| Formula | Symmetry | Case | Theory | Remark | Initial-state Hf 4f binding-energy shift from the perfect crystal (one atom 2.1 Å from the defect's centre) [eV] | Initial-state Hf 4f binding-energy shift from the perfect crystal (one atom 2.4 Å from the defect's centre) [eV] | Initial-state Hf 4f binding-energy shift from the perfect crystal (one atom 3.4 Å from the defect's centre) [eV] | Initial-state Hf 4f binding-energy shift from the perfect crystal (one atom 3.6 Å from the defect's centre) [eV] |
|---|---|---|---|---|---|---|---|---|
| monoclinic hafnium dioxide | P21/c | Ba_Hf-H_i complex, q = -3, 3-fold coordinated O site, host O–Hf bond lengths 2.04–2.14 Å | r2SCAN | such values missed their lab check, which had only other elements; the frozen core may make Hf's shifts 10 to 20% too large | -0.90 | -0.68 | -0.39 | -0.50 |